First-principles data

monoclinic MgCdCu₂O₄ [#6], Pm ordering, 62% unlike pairs
functional: PBE+D3
largest spin moment on one atom: 0.577 μB